Simulation summary

* BaScGe (barium scandium germanide) (P4/nmm): r²SCAN formation enthalpy -0.7 eV atom⁻¹
* Pr-Ni compound Pr2Ni15 (R-3m): r²SCAN formation enthalpy -0.1 eV atom⁻¹